Simulation summary

free-standing (101)-oriented anatase TiO2 film (I41/amd, 6 cation layers thick), 2×1, no adsorbates, 2 Gd_Ti + 1 V_O / 39 Å², dopants mid-film by r²SCAN+rVV10 (remark: not checked against measurements) → solution energy (taking up bixbyite Gd2O3 and giving off rutile TiO2) 0.952 eV per Gd, abs. change in face-to-face E_vac offset (doped vs. undoped) 0.26 eV
a free-standing (-111) film of 6 cation layers cut from monoclinic (P21/c) Hf0.5Zr0.5O2, Hf and Zr in alternate planes, with 2 H2O taken up on each face, doped with 2 Gd for Hf and 1 O vacancy per 44 Å² cell, dopants in the outermost cation layer at the face with the higher vacuum level before doping by r²SCAN on r²SCAN+rVV10 geometries (remark: not checked against measurements) → energy of solution of bixbyite Gd2O3 with formation of monoclinic HfO2 -0.181 eV per Gd